Computed values

- As4Se4I3Br (Cm): r2SCAN+D3(BJ) volume 30 Å3/atom
- orthorhombic Hg3SSe2 (Cmc21): optPBE-vdW E_f -0.1 eV/atom